## SrNbIr2Al [I-4m2], neutral Al-on-Nb antisite, 25-atom cell
PBEsol+DMFT results
largest screened d-shell local moment in the paramagnetic phase: 0.118 Bohr magnetons
largest instantaneous d-shell magnetic moment: 1.725 Bohr magnetons